{"formula": "bismuth telluroiodide", "sg": "F-43m, No. 216", "xc": "DD-r2SCANH with spin-orbit coupling", "bandgap difference (lowest direct − fundamental, DD-r2SCANH) [eV]": 0.29}
{"formula": "barium yttrium oxide", "sg": "Pnma, No. 62", "xc": "DD-r2SCANH with spin-orbit coupling", "bandgap difference (lowest direct − fundamental, DD-r2SCANH) [eV]": 0.00}